Simulation summary

r²SCAN+rVV10 gives Sc4Ge3 (space group I-43d) a Wulff shape elongation of 1, a flatness of the equilibrium crystal shape of 1, a weighted surface energy of the Wulff shape of 1.639 J/m^2, a formation energy at a particle size of 5 nm of -0.699 eV per atom and a sphericity of the equilibrium crystal shape of 0.98.